Relaxed structures from a DFT study of interstitial B near the interface of Si4O5N2 on Si(001)

They can include metastable forms and reference structures, such as a clean host or a free molecule. Learned potentials proposed many of the starting structures, and made any amorphous part.

A periodic cell (BH6N22O54Si154, charge -3), relaxed in r2SCAN:
237
Lattice="11.5491 0 0 0 11.5491 0 -0.5436 -0.5228 28.8671" pbc="T T T"
O 10.952 7.277 0.169
O 0.405 11.349 0.283
O 3.312 11.323 0.291
Si 10.317 11.409 0.518
Si 2.342 3.727 0.646
Si 9.331 3.827 0.566
O 5.397 6.031 0.551
Si 4.792 7.538 0.584
Si 4.951 11.258 0.607
Si 5.281 3.249 0.783
Si 2.543 7.414 0.907
Si 9.498 7.444 1.007
Si 1.858 11.338 1.127
B 2.352 5.501 1.573
Si 9.556 1.776 1.81
O 5.74 8.103 1.778
Si 5.526 5.199 1.997
Si 9.546 9.575 1.97
Si 5.485 1.446 2.129
Si 1.84 1.898 2.159
Si 9.276 5.508 2.22
Si 1.813 9.271 2.255
Si 5.548 9.67 2.272
Si 1.3 6.34 2.929
Si 7.574 1.72 3.257
Si 3.623 5.543 3.326
Si 11.368 1.842 3.383
Si 7.333 5.61 3.442
Si 7.609 9.667 3.403
Si 11.352 9.381 3.483
Si 3.658 1.71 3.594
Si 3.645 9.502 3.661
Si 10.94 5.495 3.812
Si 7.45 3.642 4.745
Si 7.435 7.628 4.731
Si 11.352 11.409 4.743
Si 7.572 -0.057 4.83
Si 3.629 3.706 4.825
Si 3.597 7.442 4.792
Si 11.177 7.534 4.944
Si 11.258 3.556 4.984
Si 3.611 11.398 4.981
Si 9.465 -0.112 6.194
Si 1.707 3.672 6.221
Si 5.558 3.689 6.176
Si 1.663 7.509 6.161
Si 5.538 7.562 6.152
Si 9.27 7.601 6.25
Si 1.65 11.405 6.222
Si 5.611 11.415 6.191
Si 9.308 3.647 6.251
Si 5.591 5.632 7.523
Si 1.668 9.45 7.52
Si 5.562 9.479 7.534
Si 1.688 1.759 7.583
Si 5.556 1.769 7.555
Si 9.374 1.75 7.622
Si 1.693 5.618 7.564
Si 9.362 5.63 7.556
Si 9.358 9.527 7.578
Si 3.63 1.742 8.912
Si 11.328 1.768 8.948
Si 3.651 5.626 8.901
Si 7.47 5.622 8.946
Si 11.308 5.623 8.926
Si 3.603 9.49 8.87
Si 7.453 9.514 8.947
Si 11.316 9.486 8.907
Si 7.448 1.73 8.957
Si 3.619 -0.173 10.288
Si 11.338 -0.16 10.319
Si 3.647 3.671 10.251
Si 7.47 3.671 10.271
Si 11.344 3.686 10.29
Si 3.625 7.583 10.251
Si 7.486 7.579 10.281
Si 11.343 7.583 10.272
Si 7.446 -0.159 10.367
Si 9.398 3.635 11.604
Si 1.74 3.652 11.628
Si 5.554 3.679 11.625
Si 1.718 7.557 11.643
Si 9.426 7.606 11.618
Si 5.542 7.655 11.606
Si 1.727 -0.169 11.688
Si 5.501 -0.166 11.693
Si 9.412 -0.154 11.682
Si 9.455 5.61 12.828
Si 5.511 5.689 12.843
Si 5.528 1.762 13.026
Si 1.733 5.588 12.951
Si 1.727 1.756 13.06
Si 9.415 1.759 13.059
Si 1.783 9.457 13.067
Si 5.579 9.511 13.119
Si 9.42 9.492 13.074
Si 7.491 5.77 14.04
Si -0.233 5.443 14.242
Si 3.673 5.674 14.311
Si -0.205 1.714 14.443
Si 7.456 1.726 14.39
Si -0.17 9.419 14.396
Si 3.653 1.816 14.451
Si 3.681 9.451 14.537
Si 7.532 9.614 14.525
Si 7.311 3.862 15.295
Si -0.137 7.366 15.524
Si 7.507 7.536 15.592
Si -0.2 -0.235 15.808
Si 3.73 -0.105 15.82
Si -0.267 3.623 15.827
Si 3.604 3.81 15.755
Si 3.715 7.47 15.882
Si 7.629 -0.03 16.05
Si 9.07 3.864 16.733
Si 5.615 4.446 16.808
Si 9.476 7.094 16.758
Si 5.768 6.787 16.948
Si 1.669 6.874 16.918
Si 1.738 0.175 17.021
Si 1.691 4.387 17.048
H 1.709 1.671 17.079
Si 5.594 -0.05 17.292
N 9.29 5.433 17.409
Si 9.682 -0.032 17.474
O 8.318 2.772 17.791
O 1.366 7.855 18.229
O 5.386 10.111 18.221
N 5.672 1.335 18.427
O 6.038 3.948 18.365
N 9.784 7.636 18.413
O 1.968 3.713 18.544
O 6.288 6.975 18.514
O 9.495 10.249 18.488
O 10.243 1.119 18.556
Si 6.913 2.602 18.601
Si 9.719 6.006 18.93
Si 1.855 -0.06 19.349
Si 9.405 8.935 19.418
O 11.149 5.441 19.456
N 3.572 -0.109 19.617
O 3.43 8.665 19.57
Si 4.444 9.937 19.55
Si 1.819 8.373 19.677
Si 4.559 1.313 19.773
Si 7.157 7.054 19.877
Si 10.883 1.317 20.044
N 1.06 1.482 19.962
Si 1.934 3.035 20.012
N 7.816 8.661 20.015
O 7.421 2.322 20.11
N 8.509 5.917 20.118
N 1.202 9.987 20.064
N 3.502 2.525 20.549
O 1.384 7.096 20.677
O 7.577 -0.3 20.807
Si 0.47 5.698 20.805
O 10.386 9.021 20.771
O 5.427 9.703 20.819
O 10.623 -0.007 20.933
O 10.174 2.497 20.917
H 6.178 6.822 20.939
O 1.346 4.29 20.973
Si 7.034 9.743 21.062
Si 7.066 1.188 21.229
Si -0.086 10.188 21.185
N 5.385 1.154 21.333
Si 9.048 5.646 21.719
Si 3.895 1.616 22.047
N 10.781 5.874 22.021
H 2.908 0.535 22.072
O 8.652 4.16 22.226
Si 9.275 2.673 22.277
O 8.013 1.655 22.458
O 8.144 6.707 22.539
O 7.35 9.282 22.598
O 0.559 10.364 22.678
O 5.685 7.427 23.331
Si 7.272 7.821 23.3
O 3.979 2.058 23.613
O 10.191 2.46 23.585
H 1.253 4.658 23.719
Si 11.009 6.152 23.711
O 10.875 7.731 24.102
Si 1.048 10.898 24.158
O 2.563 -0.071 24.338
H 7.166 4.377 24.291
N 0.905 5.426 24.277
O 3.278 8.112 24.304
O 9.687 5.529 24.43
O 0.109 0.579 24.615
Si 4.759 7.53 24.657
Si 3.629 1.043 24.881
N 7.887 7.754 24.893
Si 10.533 1.683 24.962
N 7.166 4.962 25.113
N 0.935 9.5 25.131
O 4.657 6.043 25.336
Si 8.438 6.093 25.301
O 4.967 0.276 25.37
Si 10.968 8.759 25.367
O 9.845 9.918 25.434
Si 2.251 8.501 25.524
O 9.262 0.918 25.605
N 5.435 8.661 25.755
Si 1.396 5.529 25.937
O 11.043 2.784 26.012
Si 7.114 8.842 26.002
N 7.322 10.562 25.988
O 3.068 1.959 26.078
Si 5.791 5.142 26.116
O 1.842 7.066 26.14
Si 8.945 11.015 26.252
O 2.544 4.471 26.358
Si 5.978 -0.071 26.62
N 5.164 3.669 26.733
O 3.017 9.329 26.665
O 10.949 7.943 26.754
N 8.939 6.176 26.916
Si 3.47 3.276 26.982
N 0.044 5.27 26.97
Si 4.537 9.114 27.142
O 6.559 1.31 27.226
O 6.379 6.039 27.336
Si -0.327 3.639 27.379
Si 10.52 6.524 27.434
O 7.511 8.389 27.513
N 5.131 10.57 27.846
O 9.24 11.003 27.839
Si 6.156 2.757 27.883
Si 7.687 6.803 27.925
O 4.609 7.874 28.14
O 0.855 2.937 28.186
O 7.534 3.446 28.369
O 9.983 3.609 28.382
H 1.391 7.097 28.449
N 3.303 2.925 28.662

A periodic cell (BH6N22O54Si154, charge -2, net moment 1 μB), relaxed in r2SCAN:
237
Lattice="11.5491 0 0 0 11.5491 0 -0.5436 -0.5228 28.8671" pbc="T T T"
O 10.947 7.296 0.13
O 3.307 11.327 0.336
O 0.406 11.359 0.32
Si 2.229 3.696 0.368
Si 10.316 11.426 0.509
Si 9.367 3.827 0.572
O 5.197 6.024 0.598
Si 4.57 7.522 0.628
Si 4.948 11.257 0.631
Si 5.213 3.284 0.782
Si 2.251 7.472 0.759
B 1.866 5.532 0.903
Si 9.516 7.437 0.999
Si 1.854 11.375 1.163
Si 9.567 1.788 1.831
O 5.496 8.067 1.859
Si 9.558 9.573 1.961
Si 5.486 1.475 2.124
Si 1.834 2.009 2.131
Si 5.407 5.226 2.053
Si 9.368 5.517 2.245
Si 1.812 9.297 2.293
Si 5.511 9.659 2.294
Si 1.648 5.206 2.77
Si 7.577 1.729 3.265
Si 11.382 1.908 3.397
Si 7.354 5.596 3.421
Si 7.606 9.642 3.384
Si 11.361 9.456 3.504
Si 3.664 1.793 3.582
Si 3.713 5.624 3.687
Si 11.178 5.612 3.747
Si 3.642 9.569 3.714
Si 7.483 7.61 4.723
Si 7.572 -0.068 4.812
Si 11.367 -0.077 4.759
Si 7.483 3.645 4.759
Si 11.282 7.604 4.949
Si 3.607 -0.063 4.991
Si 3.726 3.685 4.981
Si 11.296 3.66 4.978
Si 3.713 7.593 4.969
Si 1.661 -0.095 6.245
Si 9.47 -0.101 6.187
Si 1.719 7.563 6.238
Si 5.655 7.593 6.244
Si 9.342 7.581 6.226
Si 5.625 11.435 6.195
Si 1.734 3.694 6.259
Si 5.657 3.651 6.272
Si 9.348 3.658 6.255
Si 5.623 1.743 7.62
Si 1.711 1.788 7.625
Si 9.408 1.757 7.626
Si 1.73 5.637 7.599
Si 5.641 5.631 7.571
Si 9.395 5.632 7.571
Si 1.699 9.509 7.56
Si 5.616 9.523 7.58
Si 9.402 9.523 7.561
Si 3.667 1.753 8.935
Si 3.688 5.641 8.93
Si 11.338 5.638 8.944
Si 3.641 9.514 8.892
Si 11.341 9.507 8.923
Si 7.507 1.728 8.999
Si 11.348 1.778 8.973
Si 7.515 5.638 8.979
Si 7.514 9.537 8.963
Si 3.649 -0.158 10.311
Si -0.189 -0.149 10.34
Si -0.186 3.7 10.307
Si 3.675 3.682 10.271
Si 7.504 3.68 10.293
Si -0.185 7.599 10.281
Si 3.651 7.605 10.265
Si 7.516 7.599 10.296
Si 7.501 -0.155 10.399
Si 9.424 3.648 11.628
Si 1.762 3.661 11.643
Si 5.583 3.691 11.644
Si 9.452 7.619 11.634
Si 5.57 7.67 11.622
Si 1.752 -0.164 11.705
Si 5.537 -0.154 11.707
Si 9.451 -0.147 11.719
Si 1.739 7.567 11.655
Si 9.472 5.624 12.844
Si 5.527 5.704 12.855
Si 5.546 1.771 13.038
Si 1.748 5.595 12.963
Si 1.741 1.763 13.072
Si 9.438 1.771 13.076
Si 1.798 9.462 13.082
Si 5.598 9.523 13.134
Si 9.441 9.494 13.092
Si 7.507 5.784 14.049
Si -0.219 5.445 14.251
Si 3.685 5.681 14.318
Si 7.471 1.733 14.393
Si -0.154 9.415 14.403
Si -0.189 1.716 14.454
Si 3.665 1.82 14.456
Si 3.695 9.455 14.543
Si 7.548 9.622 14.527
Si 7.319 3.868 15.292
Si -0.129 7.365 15.533
Si 7.518 7.55 15.605
Si -0.192 -0.242 15.805
Si 3.727 -0.103 15.822
Si -0.263 3.623 15.838
Si 3.605 3.815 15.757
Si 3.722 7.476 15.89
Si 7.623 -0.021 16.051
Si 9.069 3.865 16.738
Si 5.618 4.451 16.804
Si 9.483 7.091 16.774
Si 1.674 6.882 16.932
Si 1.736 0.17 17.025
Si 5.772 6.795 16.956
H 1.71 1.668 17.064
Si 1.695 4.388 17.059
Si 5.586 -0.055 17.293
N 9.285 5.432 17.411
Si 9.678 -0.052 17.462
O 8.312 2.763 17.776
O 1.36 7.861 18.233
O 5.382 10.105 18.217
N 5.656 1.34 18.404
O 6.041 3.951 18.354
N 9.784 7.63 18.422
O 10.251 1.109 18.513
O 1.976 3.713 18.544
O 6.277 6.965 18.521
O 9.475 10.233 18.47
Si 6.905 2.597 18.587
Si 9.711 6 18.941
Si 1.846 -0.064 19.354
O 11.147 5.433 19.445
Si 9.392 8.931 19.423
Si 4.437 9.931 19.549
N 3.564 -0.114 19.6
O 3.42 8.662 19.566
Si 1.809 8.373 19.689
Si 4.546 1.311 19.757
N 1.051 1.483 19.947
Si 7.146 7.042 19.887
Si 10.872 1.321 20.011
Si 1.93 3.032 20.014
N 7.805 8.648 20.015
O 7.407 2.308 20.091
N 8.497 5.905 20.12
N 1.192 9.988 20.071
N 3.497 2.518 20.541
O 1.372 7.091 20.675
O 7.57 -0.317 20.788
O 10.133 2.511 20.836
Si 0.459 5.691 20.803
O 10.371 9.031 20.771
O 5.418 9.693 20.816
O 10.606 0.002 20.901
H 6.162 6.811 20.945
O 1.339 4.285 20.968
Si 7.025 9.731 21.065
Si 7.051 1.169 21.207
Si -0.104 10.202 21.187
N 5.373 1.13 21.305
Si 9.033 5.638 21.726
Si 3.892 1.593 22.033
N 10.766 5.864 22.008
H 2.888 0.528 22.054
Si 9.259 2.655 22.219
O 8.646 4.147 22.227
O 7.992 1.648 22.429
O 8.126 6.699 22.545
O 7.346 9.275 22.6
O 0.523 10.394 22.681
Si 7.265 7.82 23.317
O 5.678 7.438 23.354
O 10.22 2.359 23.468
O 4.014 2.013 23.596
H 1.253 4.684 23.686
Si 10.999 6.161 23.694
O 10.852 7.75 24.037
Si 1.037 10.895 24.167
O 2.564 -0.096 24.319
H 7.137 4.378 24.296
N 0.902 5.445 24.253
O 3.273 8.105 24.314
O 9.683 5.543 24.428
O 0.117 0.574 24.67
Si 4.747 7.518 24.679
Si 3.64 1.006 24.862
Si 10.486 1.654 24.896
N 7.876 7.751 24.913
N 7.154 4.963 25.119
N 0.918 9.482 25.117
O 4.649 6.027 25.345
Si 8.429 6.084 25.304
Si 10.945 8.746 25.325
O 4.964 0.243 25.393
O 9.827 9.905 25.423
O 9.213 0.885 25.532
Si 2.236 8.492 25.526
N 5.415 8.619 25.815
O 10.855 2.858 25.88
Si 1.392 5.518 25.916
O 3.072 1.949 26.026
Si 7.095 8.821 26.039
N 7.304 10.539 26.032
Si 5.785 5.136 26.129
O 1.842 7.051 26.146
Si 8.931 11.003 26.237
O 2.549 4.457 26.307
Si 5.96 -0.089 26.657
N 5.175 3.652 26.726
O 10.914 7.89 26.684
O 2.994 9.343 26.658
Si 3.479 3.261 26.92
N 0.029 5.231 26.932
N 8.912 6.133 26.927
Si 4.494 9.091 27.18
O 6.52 1.292 27.292
Si -0.36 3.583 27.283
O 6.342 6.015 27.384
Si 10.507 6.485 27.401
O 7.501 8.359 27.545
O 9.267 11.033 27.823
O 0.83 2.688 27.894
Si 6.145 2.765 27.917
Si 7.671 6.769 27.942
N 5.112 10.543 27.878
O 4.481 7.875 28.217
O 7.534 3.435 28.417
O 10.022 3.552 28.38
H 1.327 7.657 28.381
N 3.279 2.887 28.592

A periodic cell (BH6N22O54Si154, charge -1), relaxed in r2SCAN:
237
Lattice="11.5491 0 0 0 11.5491 0 -0.5436 -0.5228 28.8671" pbc="T T T"
O 4.746 5.911 0.131
O 10.922 7.313 0.13
O 0.409 11.335 0.294
O 3.322 11.267 0.339
B 4.651 4.583 0.363
Si 9.217 3.86 0.489
Si 10.313 11.432 0.505
Si 2.157 3.564 0.577
Si 4.48 7.444 0.562
Si 4.97 11.217 0.634
Si 9.49 7.46 0.998
Si 2.22 7.592 1.032
Si 1.858 11.339 1.125
Si 6.092 3.494 1.22
O 5.591 7.901 1.667
Si 9.549 1.807 1.782
Si 1.763 5.511 2.002
Si 9.564 9.582 1.969
Si 5.553 1.471 2.091
Si 1.884 1.838 2.191
Si 9.359 5.519 2.202
Si 5.565 9.485 2.213
Si 1.813 9.42 2.399
Si 5.72 4.742 3.061
Si 7.618 1.679 3.286
Si 11.378 1.875 3.366
Si 11.396 5.537 3.417
Si 7.618 9.61 3.39
Si 3.594 5.565 3.538
Si 11.339 9.451 3.535
Si 3.757 1.766 3.577
Si 7.653 5.721 3.704
Si 3.732 9.509 3.698
Si 11.382 -0.087 4.768
Si 7.513 3.626 4.772
Si 11.368 7.484 4.821
Si 7.614 11.452 4.827
Si 3.699 3.685 4.933
Si 11.386 3.683 4.865
Si 3.699 7.503 4.896
Si 7.596 7.702 4.869
Si 3.695 11.442 4.97
Si 9.443 3.635 6.199
Si 5.653 3.679 6.229
Si 1.744 7.521 6.205
Si 5.648 7.551 6.22
Si 9.491 7.555 6.243
Si 1.717 11.425 6.206
Si 5.675 11.425 6.213
Si 9.511 11.419 6.204
Si 1.74 3.653 6.256
Si 1.726 9.48 7.529
Si 1.728 1.748 7.614
Si 5.633 1.765 7.598
Si 9.492 1.754 7.608
Si 1.745 5.606 7.586
Si 5.654 5.615 7.58
Si 9.446 5.591 7.558
Si 5.62 9.49 7.563
Si 9.508 9.496 7.576
Si 3.685 1.741 8.921
Si 7.549 1.745 8.946
Si 3.698 5.631 8.925
Si 11.369 5.616 8.945
Si 3.655 9.498 8.88
Si 7.554 9.491 8.915
Si -0.159 1.733 8.99
Si 7.551 5.621 8.956
Si -0.141 9.5 8.95
Si 3.659 -0.17 10.295
Si 7.53 -0.164 10.331
Si -0.159 3.673 10.3
Si 3.688 3.669 10.26
Si 7.528 3.67 10.277
Si -0.156 7.578 10.286
Si 3.659 7.595 10.259
Si 7.542 7.579 10.281
Si -0.148 -0.171 10.37
Si 1.78 3.649 11.645
Si 9.445 3.634 11.617
Si 5.601 3.679 11.629
Si 9.472 7.608 11.633
Si 5.587 7.658 11.607
Si 1.783 -0.176 11.724
Si 5.567 -0.163 11.668
Si 9.459 -0.161 11.7
Si 1.756 7.557 11.671
Si 9.483 5.609 12.838
Si 5.536 5.693 12.845
Si 5.559 1.756 13.021
Si 1.759 5.581 12.968
Si 1.752 1.756 13.079
Si 9.442 1.759 13.065
Si 1.808 9.455 13.099
Si 5.613 9.521 13.114
Si 9.446 9.49 13.086
Si 7.516 5.772 14.038
Si -0.215 5.437 14.25
Si 3.695 5.67 14.313
Si -0.186 1.71 14.449
Si 7.475 1.725 14.385
Si -0.155 9.419 14.406
Si 3.676 1.814 14.451
Si 3.714 9.456 14.537
Si 7.55 9.626 14.518
Si 7.316 3.859 15.285
Si -0.135 7.363 15.529
Si 7.516 7.549 15.585
Si -0.195 -0.238 15.815
Si 3.727 -0.103 15.826
Si -0.273 3.615 15.841
Si 3.605 3.809 15.757
Si 3.723 7.473 15.877
Si 7.609 -0.013 16.06
Si 9.054 3.861 16.744
Si 5.614 4.45 16.802
Si 9.472 7.089 16.768
Si 5.764 6.8 16.939
Si 1.671 6.885 16.932
Si 1.735 0.174 17.032
H 1.725 1.673 17.051
Si 1.691 4.378 17.068
Si 5.568 -0.04 17.317
N 9.262 5.434 17.403
Si 9.665 -0.036 17.473
O 8.291 2.767 17.785
O 1.351 7.861 18.228
O 5.349 10.117 18.226
N 5.634 1.352 18.433
O 6.03 3.963 18.355
N 9.749 7.637 18.414
O 10.226 1.13 18.523
O 6.251 6.987 18.502
O 9.454 10.242 18.465
Si 6.888 2.606 18.608
O 1.968 3.715 18.557
Si 9.67 6.007 18.937
Si 1.822 -0.049 19.366
O 11.106 5.437 19.438
Si 9.36 8.939 19.419
N 3.539 -0.097 19.622
O 3.388 8.676 19.575
Si 4.406 9.945 19.562
Si 1.778 8.383 19.69
Si 4.521 1.327 19.792
Si 7.104 7.063 19.877
Si 10.842 1.335 20.028
N 1.022 1.493 19.958
Si 1.9 3.043 20.034
N 7.772 8.665 20.011
O 7.39 2.321 20.112
N 8.444 5.915 20.105
N 1.158 9.998 20.067
N 3.463 2.53 20.576
O 1.324 7.104 20.672
O 7.536 -0.301 20.798
Si 0.409 5.705 20.799
O 10.34 9.033 20.764
O 5.388 9.707 20.825
O 10.56 0.003 20.889
O 10.126 2.514 20.891
H 6.111 6.835 20.926
O 1.292 4.301 20.972
Si 6.995 9.745 21.069
Si 7.03 1.185 21.233
Si -0.143 10.21 21.179
N 5.35 1.162 21.343
Si 8.969 5.646 21.712
N 10.698 5.889 21.988
H 2.882 0.523 22.082
Si 3.862 1.611 22.073
O 8.592 4.157 22.22
Si 9.231 2.677 22.261
O 7.981 1.649 22.455
O 8.063 6.703 22.54
O 7.306 9.283 22.603
O 0.475 10.424 22.672
O 5.62 7.444 23.349
Si 7.209 7.827 23.316
O 3.94 2.035 23.646
O 10.156 2.448 23.557
H 1.185 4.783 23.666
Si 10.907 6.217 23.667
O 10.73 7.802 24.001
N 0.813 5.537 24.23
Si 0.958 10.918 24.167
O 2.476 -0.065 24.338
H 7.054 4.417 24.306
O 3.207 8.103 24.3
O 9.622 5.568 24.429
O 0.029 0.589 24.678
Si 4.685 7.528 24.669
Si 3.563 1.01 24.898
N 7.812 7.764 24.916
Si 10.425 1.686 24.958
N 7.093 4.984 25.141
N 0.842 9.489 25.093
Si 8.371 6.104 25.311
Si 10.867 8.766 25.308
O 4.884 0.222 25.395
O 4.594 6.048 25.363
O 9.757 9.926 25.427
Si 2.169 8.514 25.504
O 9.141 0.915 25.571
N 5.349 8.624 25.809
Si 1.325 5.564 25.875
O 10.836 2.824 26.013
Si 7.026 8.834 26.04
N 7.241 10.555 26.039
O 3.017 1.913 26.122
O 2.466 4.439 26.08
Si 5.728 5.167 26.151
O 1.805 7.081 26.174
Si 8.867 11.018 26.25
O 2.925 9.417 26.596
Si 5.877 -0.106 26.659
N 5.086 3.676 26.738
O 10.876 7.887 26.655
Si 3.363 3.329 26.856
N 8.871 6.158 26.928
N 0.036 5.248 26.983
Si 4.399 9.091 27.154
O 6.345 1.283 27.333
Si -0.419 3.627 27.38
O 6.295 6.018 27.431
Si 10.469 6.499 27.403
O 7.43 8.372 27.548
O 9.231 11.021 27.83
Si 6.167 2.814 27.857
N 5.071 10.498 27.872
O 7.674 3.412 28.008
Si 7.635 6.792 27.952
O 0.675 2.715 28.14
O 4.257 7.861 28.16
O 10.011 3.766 28.516
H 1.191 7.316 28.529
N 3.073 3.297 28.552

A periodic cell (BH6N22O54Si154, charge -1), relaxed in r2SCAN:
237
Lattice="11.5491 0 0 0 11.5491 0 -0.5436 -0.5228 28.8671" pbc="T T T"
O 10.957 7.277 0.172
O 3.317 11.328 0.306
O 0.399 11.36 0.31
Si 10.31 11.412 0.515
Si 9.336 3.833 0.564
O 5.413 6.032 0.559
Si 4.802 7.535 0.592
Si 4.958 11.257 0.602
Si 2.35 3.726 0.652
Si 5.288 3.24 0.774
Si 2.55 7.407 0.909
Si 9.5 7.447 0.996
Si 1.861 11.341 1.13
B 2.371 5.494 1.604
Si 9.557 1.784 1.817
O 5.72 8.092 1.816
Si 5.55 5.187 1.991
Si 9.55 9.573 1.97
Si 5.487 1.446 2.135
Si 1.847 1.896 2.17
Si 9.286 5.518 2.22
Si 1.819 9.273 2.253
Si 5.545 9.671 2.276
Si 1.317 6.343 2.943
Si 7.574 1.717 3.27
Si 3.655 5.536 3.327
Si 11.371 1.851 3.388
Si 7.347 5.607 3.445
Si 7.61 9.663 3.403
Si 11.357 9.389 3.485
Si 3.664 1.707 3.604
Si 3.644 9.51 3.666
Si 10.942 5.513 3.822
Si 7.46 3.642 4.746
Si 7.432 7.626 4.726
Si 11.352 11.416 4.741
Si 7.57 -0.063 4.832
Si 3.641 3.704 4.828
Si 3.588 7.44 4.776
Si 11.272 3.568 4.981
Si 11.176 7.548 4.954
Si 3.607 11.399 4.989
Si 5.532 7.554 6.143
Si 9.466 -0.109 6.193
Si 9.323 3.648 6.247
Si 1.717 3.676 6.223
Si 5.568 3.685 6.178
Si 1.666 7.512 6.161
Si 1.646 11.413 6.225
Si 5.611 11.412 6.194
Si 9.263 7.608 6.252
Si 5.597 5.634 7.528
Si 1.659 9.456 7.52
Si 5.556 9.473 7.535
Si 1.689 1.764 7.59
Si 5.561 1.766 7.559
Si 9.382 1.753 7.625
Si 1.696 5.623 7.57
Si 9.358 5.633 7.558
Si 9.35 9.532 7.585
Si 3.634 1.744 8.912
Si 3.654 5.63 8.902
Si 7.471 5.623 8.95
Si 11.309 5.625 8.922
Si 3.596 9.495 8.862
Si 7.444 9.516 8.947
Si 11.312 9.487 8.905
Si 7.451 1.733 8.957
Si 11.331 1.77 8.954
Si 3.646 3.673 10.249
Si 3.622 7.593 10.243
Si 3.616 -0.172 10.281
Si 11.337 -0.163 10.315
Si 7.469 3.672 10.272
Si 11.338 3.69 10.288
Si 7.483 7.581 10.278
Si 11.339 7.584 10.267
Si 7.438 -0.156 10.362
Si 9.396 3.637 11.606
Si 1.738 3.657 11.629
Si 5.554 3.681 11.631
Si 1.714 7.559 11.649
Si 9.424 7.603 11.619
Si 5.541 7.659 11.609
Si 1.726 -0.172 11.688
Si 5.498 -0.16 11.695
Si 9.409 -0.156 11.677
Si 9.449 5.609 12.832
Si 5.504 5.694 12.846
Si 5.522 1.764 13.032
Si 1.731 5.586 12.957
Si 1.72 1.756 13.057
Si 9.411 1.758 13.051
Si 1.777 9.46 13.078
Si 5.577 9.515 13.121
Si 9.417 9.491 13.067
Si 7.487 5.774 14.036
Si -0.24 5.438 14.237
Si 3.668 5.672 14.312
Si -0.21 1.707 14.433
Si 7.453 1.725 14.381
Si 3.641 1.815 14.448
Si -0.181 9.42 14.392
Si 3.682 9.452 14.537
Si 7.531 9.619 14.512
Si 7.31 3.86 15.286
Si -0.141 7.363 15.518
Si 7.513 7.545 15.591
Si -0.198 -0.237 15.807
Si 3.721 -0.104 15.82
Si -0.278 3.612 15.824
Si 3.593 3.809 15.754
Si 3.717 7.469 15.882
Si 7.616 -0.019 16.051
Si 9.061 3.861 16.735
Si 5.61 4.441 16.805
Si 9.478 7.083 16.769
Si 1.667 6.879 16.926
Si 1.735 0.167 17.027
H 1.71 1.665 17.049
Si 5.771 6.793 16.956
Si 1.684 4.372 17.062
Si 5.582 -0.048 17.299
N 9.289 5.426 17.407
Si 9.68 -0.039 17.483
O 8.308 2.756 17.768
O 1.362 7.853 18.227
O 5.375 10.103 18.202
N 5.662 1.338 18.418
O 6.043 3.947 18.351
N 9.785 7.629 18.409
O 10.243 1.115 18.545
O 1.97 3.7 18.543
O 6.292 6.963 18.512
O 9.484 10.23 18.467
Si 6.909 2.595 18.599
Si 9.719 5.999 18.938
Si 1.854 -0.064 19.361
O 11.154 5.438 19.448
Si 9.401 8.927 19.421
Si 4.442 9.931 19.545
N 3.572 -0.113 19.606
O 3.428 8.659 19.55
Si 1.819 8.369 19.682
Si 4.554 1.311 19.778
Si 7.155 7.045 19.886
Si 10.879 1.312 20.044
N 1.057 1.475 19.956
Si 1.933 3.028 20.021
N 7.812 8.653 20.009
O 7.424 2.314 20.1
N 8.508 5.909 20.118
N 1.202 9.981 20.063
N 3.501 2.519 20.55
O 1.385 7.089 20.669
O 7.576 -0.306 20.792
Si 0.468 5.693 20.808
O 10.387 9.014 20.763
O 5.427 9.698 20.806
O 10.616 -0.018 20.916
O 10.172 2.492 20.911
H 6.166 6.812 20.937
O 1.343 4.284 20.968
Si 7.034 9.74 21.061
Si 7.07 1.181 21.227
Si -0.088 10.183 21.189
N 5.388 1.152 21.327
Si 9.048 5.641 21.726
N 10.782 5.872 22.019
H 2.915 0.528 22.07
Si 3.901 1.612 22.054
O 8.652 4.153 22.224
Si 9.279 2.669 22.28
O 8.019 1.648 22.451
O 8.14 6.707 22.531
O 7.351 9.28 22.593
O 0.555 10.366 22.678
O 5.686 7.43 23.333
Si 7.272 7.821 23.302
O 3.985 2.054 23.617
O 10.198 2.458 23.585
H 1.245 4.645 23.729
Si 11.012 6.152 23.713
O 10.878 7.73 24.104
Si 1.051 10.896 24.161
O 2.568 -0.074 24.338
H 7.166 4.371 24.295
N 0.909 5.425 24.278
O 3.28 8.115 24.311
O 9.687 5.527 24.424
O 0.114 0.578 24.618
Si 4.76 7.529 24.659
Si 3.631 1.039 24.884
N 7.891 7.752 24.894
Si 10.54 1.682 24.964
N 7.168 4.959 25.116
N 0.939 9.499 25.134
O 4.656 6.043 25.339
Si 8.441 6.09 25.299
O 4.97 0.275 25.377
Si 10.972 8.759 25.368
O 9.849 9.917 25.438
Si 2.254 8.5 25.53
O 9.266 0.921 25.608
N 5.439 8.656 25.763
Si 1.4 5.53 25.937
O 11.053 2.78 26.018
Si 7.119 8.841 26.002
N 7.326 10.56 25.99
O 3.072 1.955 26.084
Si 5.792 5.142 26.114
O 1.845 7.065 26.149
Si 8.949 11.017 26.248
O 2.543 4.469 26.369
Si 5.984 -0.07 26.618
N 5.167 3.668 26.738
O 3.02 9.32 26.681
O 10.951 7.945 26.759
N 8.941 6.172 26.917
Si 3.473 3.275 26.98
N 0.048 5.27 26.974
Si 4.543 9.113 27.146
O 6.572 1.308 27.229
O 6.377 6.038 27.34
Si -0.323 3.64 27.379
Si 10.523 6.524 27.431
O 7.518 8.389 27.515
O 9.24 11.007 27.842
Si 6.162 2.755 27.874
Si 7.687 6.802 27.916
N 5.136 10.573 27.851
O 0.849 2.944 28.21
O 4.628 7.89 28.169
O 7.527 3.45 28.392
O 9.984 3.609 28.383
H 1.381 7.069 28.458
N 3.305 2.927 28.669
